Simulation summary

Q: What does HSE06 give for Ca6N3HCl2 (space group P-3m1)?
A: The calculated Eg^dir is 3.28 eV and the calculated energy gap including spin-orbit interaction is 3.28 eV.

Task: estimate the HSE06 result for CsNi2S3 (space group P-3m1).
Answer: calculated Eg^dir 1.54 eV and calculated energy gap including spin-orbit interaction 1.30 eV

Task: estimate the r2SCAN result for AgMgIrF6 (space group P-31c).
Answer: calculated Eg^dir 2.54 eV and calculated energy gap including spin-orbit interaction 2.22 eV

Q: What does HSE06 give for RuW2Se4 (space group P-1)?
A: The calculated Eg^dir is 1.10 eV, the calculated energy gap including spin-orbit interaction is 1.02 eV and the calculated minimum direct band gap with spin-orbit coupling is 1.02 eV.

Task: estimate the HSE06 result for Y2NiCoO6 (space group P2_1/c).
Answer: calculated Eg^dir 2.07 eV

Task: estimate the HSE06 result for PH4Cl (space group P4/nmm).
Answer: calculated Eg^dir 5.80 eV and calculated energy gap including spin-orbit interaction 5.78 eV

Task: estimate the HSE06 result for NaSmP2S6 (space group P2_1/c) (remark: 4f levels left out).
Answer: calculated Eg^dir 3.88 eV

Q: What does HSE06 give for Ca2MnIrO6 (space group P21/m)?
A: The calculated Eg^dir is 1.25 eV.

Task: estimate the HSE06 result for AgPa2NbO8 (space group I-4).
Answer: calculated Eg^dir 3.53 eV, calculated energy gap including spin-orbit interaction 3.29 eV and calculated minimum direct band gap with spin-orbit coupling 3.38 eV

Q: What does HSE06 give for NH4C2HO4 (space group P21/c)?
A: The calculated Eg^dir is 4.94 eV and the calculated energy gap including spin-orbit interaction is 4.81 eV.

Q: What does HSE06 give for C13H9ClO4 (space group P2_1)?
A: The calculated Eg^dir is 2.85 eV and the calculated energy gap including spin-orbit interaction is 2.83 eV.

Q: What does HSE06 give for Cs2CoBr4 (space group P2_1/m)?
A: The calculated Eg^dir is 4.26 eV.